Calculated properties

Ga4NAs3 (space group Amm2), neutral N vacancy, 32-atom cell / HSE06 hybrid DFT / D(E) averaged from about 0.4 eV below to about 0.4 eV above EF: 0.094 states/eV per atom